First-principles data

HSE06 predicts that Ag2HgGeTe4 (I-4) (temperature: 300) has a lattice thermal conductivity along the c axis at room temperature (BTE, HSE06) of 0.77 W/mK.